Simulation summary

| Formula | Space group | Case | Method | Result |
|---|---|---|---|---|
| Ra2CoMoO6 | Fm-3m | - | r2SCAN+U | calculated smallest direct band-gap energy E_g,dir 2.37 eV |
| Pt4Si3P2S3 | R3 | - | HSE06 | net spin moment 0.00 μ_B/atom |
| Co2O3 | R-3c | element: Co | r2SCAN+U+V (U and V by linear response) | maximum local magnetic moment (r2SCAN+U+V) 0.00 Bohr magnetons |
| Tl2HgTe4 | I-42d | no spin | r2SCAN+rVV10 | atomic volume 38.5 Å³/atom |
| Rb2MnF5 | P4/mmm | - | r2SCAN+rVV10 | atomic volume 18.2 Å³/atom |
| Mn5GeTe3 | P4/nmm | - | r2SCAN+rVV10 | net spin moment 0.00 μ_B/atom |
| LiFe4HfN5 | Cm | - | r2SCAN | ρ 6.45 g cm⁻³; energy relative to competing phases 84 meV per atom; atomization energy per atom 5.13 eV atom⁻¹ |
| FeB-type YPt | Pnma | - | PBEsol | atomic volume 21.4 Å³/atom |
| CuHgGaSe3 | C2221 | - | r2SCAN | net spin moment 0.00 μ_B/atom |
| HfFe5 | F-43m | transition: Curie | PBE force theorem | paramagnetic Curie temperature θ_p (force theorem) 1772 K; energy width of the spin-wave dispersion within the force-theorem approach 554 meV; coefficient D of the long-wavelength magnon dispersion ħω ≈ Dq² from the force theorem 525 meV Å² |
| Ti2Ag | I4/mmm | - | r2SCAN | ρ 6.60 g cm⁻³; energy relative to competing phases -7 meV per atom; atomization energy per atom 4.12 eV atom⁻¹; D(E_F) 0.54 per eV per atom |
| KBeAs | P63/mmc | - | r2SCAN | atomic volume 22.6 Å³/atom |
| (H3O)Cl3·H2O | P21/m | - | r2SCAN+D4 | net spin moment 0.00 μ_B/atom |
| YMn2AsF4 | Pmm2 | - | r2SCAN+U | highest magnetic moment on any atom 3.97 Bohr magnetons; magnetization 0.00 T; absolute value of the spin polarization at E_F 0.0 %; lowest energy among non-FM spin configurations, referenced to FM -71 meV per magnetic atom |
| LuHfTaB6 | P6/mmm | - | r2SCAN | bulk elastic modulus 252 GPa |
| YPaPt2 | Pmmn | - | PBEsol | formation energy per atom -1.07 eV atom⁻¹ |